First-principles data

Formula  Case  Method  Remark  Ec − ε(+1/-1) [eV]
N on O's site in amorphous InGaZnO4  at an O site originally bonded to Ga at 2.02 Å, In at 2.11 Å, In at 2.16 Å, In at 2.29 Å  HSE06  a learned potential made the glass; not checked against measurements, and a related check on crystals missed; the RPA puts such levels lower in energy; one site in one model; includes a lasting rearrangement of the glass  0.95